First-principles data

crystal, symmetry, theory, result
Ti5Pd5Cu2, C2/m, DFT (r2SCAN), DOS(EF) 0.58 per eV per atom
Ba8Ga2Sn, C2/m, DFT (r2SCAN), μ_Ga -0.11 μB; μ_Sn -0.09 μB